- Ca6ZnGa(100) surface in #139, film thickness 10.5 Å: DFT (LDA) (remark: doubtful: it includes the strain energy of another functional's geometry) surface formation energy 0.6 J m-2
- PbSnSTe(010) surface in #11, film thickness 6.5 Å: LAK (remark: doubtful: it includes the strain energy of another functional's geometry) surface formation energy 0.3 J m-2
- ordered CdS0.4Se0.2Te0.4(010) surface in #8, film thickness 4.3 Å: DFT-r2SCAN surface formation energy 0.3 J m-2
- Ag7Cu2 in C2/m, (100) surface, 4.3 Å film: DFT (LDA) (remark: doubtful: it includes the strain energy of another functional's geometry) surface formation energy 1.4 J m-2
- CaMnSb2(100) surface in #129, film thickness 6.4 Å: CHGNet 0.3.0 (machine-learned potential) (remark: not the ground state) surface formation energy 0.5 J m-2
- PtAuAgZn in P4mm, (110) surface, 8.1 Å film: DFT-r2SCAN surface formation energy 1.3 J m-2
- SrCaAu2Zn2 in P-3m1, (11-20) surface, 11.3 Å film: DFT-PBEsol surface formation energy 0.9 J m-2
- Ti2Co6B(111) surface in #225, film thickness 12.5 Å: DFT-PBEsol surface formation energy 3.0 J m-2